Simulation summary

According to DFT-HSE06, a (11-20)-oriented Pb2SnSeTe2 surface (P3m1) (6.7 Å film) has a calculated lowest direct band-gap energy E_dir of 1.240 eV.